DFT results

P-6m2 TaN(10-10) on R-3m NaHF2(01-12); r2SCAN+rVV10 (remark: this method failed a lab check: work of separation); work of interfacial separation 0.40 J m-2
TbZn (110) on top of Ta2C (01-11); r2SCAN+rVV10; work of interfacial separation 2.95 J m-2; shortest distance across the interface 2.09 Å; Φ(TbZn) − Φ(Ta2C) -0.95 eV
P63/mmc NbSe2(0001) on Pm-3m TbMg(111); r2SCAN+rVV10; work of interfacial separation 2.39 J m-2; shortest distance across the interface 2.62 Å; Φ(NbSe2) − Φ(TbMg) 2.27 eV
CaHBr (001) on top of GeSe (100); r2SCAN+rVV10; work of interfacial separation 0.24 J m-2; shortest distance across the interface 3.66 Å; interfacial dipole -0.07 eV